DFT results

| formula | system | method | remark | ruthenium 3d5/2 electron binding energy below the Fermi level after calibration against a single experimental peak [eV] | XPS chemical shift of Ru 3d5/2 from the substrate component [eV] | initial-state component of the Ru 3d5/2 binding energy shift with respect to the substrate line [eV] | final-state component of the Ru 3d5/2 CLS (referenced to the substrate line) [eV] |
|---|---|---|---|---|---|---|---|
| Ru(0001) surface with a 1/4 ML p(2×2) oxygen adlayer in hcp hollow sites | surface Ru atom (bonded to 9 Ru, and to 2 O of the adsorbate; 1.3 Å below the adsorbate-free surface's top heavy atom) beside intact adsorbed RuO4, areal coverage of 0.99 per square nanometer | r²SCAN ΔSCF on r²SCAN+rVV10 geometries | its lab check passed, but had no case like this; partly dissociated, with a bond stretched by over 18%; at best metastable, as a reacted form is lower | 279.84 | -0.16 | -0.02 | -0.14 |